{"formula": "atomistic model 3 of SiO2 on the (001) surface of silicon", "case": "Si atom (bonded to 1 P at 2.30 Å and 3 Si at 2.36 to 2.41 Å; bonded to the added P; 2.1 Å into the Si from the interface) at a Si dangling bond (backed by three Si, a centre of the Pb family) with P in place of the Si (charge 0; 0.8 Å into the Si from the interface) in a stack", "xc": "HSE06", "remark": "one small model of the interface", "ground-state IAO charge of Si [e]": 0.02}